With harmonic transition-state theory on optB88-vdW//rev-vdW-DF2, we obtain for the dissociation of Al(CH3CH(CH2)CH3)2Br* into Al(CH3CH(CH2)CH3)2* and Br* on Al-terminated γ-TiAl(110) (remark: the same calculation in rev-vdW-DF2 missed its lab check on barriers) a log10(k1/s⁻¹), forward step, T = 200 °C of 11.1, a log10(k1/s⁻¹), forward step, T = 300 °C of 11.3, a log10(k1/s⁻¹), forward step, T = 400 °C of 11.5, a log₁₀(k_−1/s⁻¹), reverse step, per site with θ = 1 for each reacting adsorbate, T = 300 °C of 11.3 and a log10 of the probability of reaction per surface impingement from the gas at 300 °C of 0.0.
With r²SCAN+rVV10, we obtain for an Sn atom at an interstitial site inside a suspended 1T-SnS2 monolayer (remark: the same atoms are lower as another defect; not checked against measurements) a formation energy of the neutral defect relative to α-Sn of 2.27 eV, an energy of formation when neutral, tin-rich environment of 2.27 eV and an energy of formation when neutral, sulfur-rich environment of 3.65 eV.
With r²SCAN+rVV10, we obtain for MoCl5 adsorbed on a full inhibitor layer of butylphosphonic acid (bound by BuPO3H2 → PC4H10O3* + ½ H2; 5.6 per nm²) on bare TiN(100) (1.78 nm² cell) (remark: the adsorbed precursor is ionized, so this holds only at about one per cell) a smallest separation between an Cl atom of the molecule and an H atom of an inhibitor of 2.61 Å, a Mo height of the precursor above the pristine layer's top heavy atom of 2.7 Å and a net QTAIM (Bader) charge of the adsorbed species of -0.63 e.
With ωB97M-V//ωB97X-D3(BJ), we obtain for the gas-phase reaction Ru(C2H5)Cp(CO)2 + SiH(NH2)3 → RuHCp(CO)2 + Si(NH2)3(CH2CH3) (second reactant: a molecular model of a hydride on nitride; surface modeled: silicon nitride) an Eckart tunneling correction factor for the highest transition state at 100 °C of 1, an Eckart tunneling correction factor for the highest transition state at 200 °C of 1, an Eckart tunneling correction factor for the highest transition state at 300 °C of 1 and an Eckart tunneling correction factor for the highest transition state at 400 °C of 1.
Calculations on the reaction C3H9Si* + H2O → C3H10OSi + H* at a full inhibitor layer of methoxytrimethylsilane (bound by SiMe3(OMe) + H* → SiC3H9* + CH4O; 2.5 per nm²) on a-HfO2 with a surface OH coverage of 6.7 per nm² (surface cell area 1.19 nm², p = 10 Pa) with transition-state theory on HSE06-D3(BJ)//r²SCAN+rVV10 (remark: r2SCAN+rVV10 missed its lab check on layers' densities and losses; one patch of a glass that a learned potential made; with estimated vibrations) yield a log10 k_fwd (k_fwd in s⁻¹, adsorbed reactant) at 250 °C of -7.2.
With HSE06, we obtain for He migration by the interstitial mechanism in HfZrO4 (space group Pc) (an ordered alloy, path: the lowest for long-range travel within one plane, charge 0) (remark: a rival form or path lies close; not checked against measurements) an activation volume for migration (positive when the barrier increases with pressure) of -1.7 Å^3, a slope of migration energy vs. tensile biaxial strain in the (001) plane of 118 meV/% and a slope of the hopping barrier versus tensile strain for uniaxial loading along [100] of 0 meV/%.
With ωB97M-V//ωB97X-D3(BJ), we obtain for the gas-phase dissociation CuCp(PH3)⁺ → CuCp + PH3⁺ (remark: not checked against measurements) an E_diss at 0 K of 4.32 eV.
With r²SCAN+rVV10 with spin–orbit coupling, we obtain for free-standing WSi2N4 monolayer with Sn at the Si site (remark: an unsure charge correction; such values missed their lab check) a transition level ε(−1/−2) measured from the VBM of 1.51 eV, a transition level ε(−1/−2) measured down from the CBM of 0.72 eV and a defect level ε(-1/-2) with respect to the vacuum level of -3.71 eV.